Computed values

Ga3Se2S, two-dimensional crystal / DFT-PBEsol / average nearest-neighbor distance: 2.405 Å / z_max − z_min of the atomic positions: 4.899 Å / cell length a: 3.702 Å / cell parameter along the b axis: 19.19 Å / mean Ga–neighbor distance (4 nearest neighbors): 2.432 Å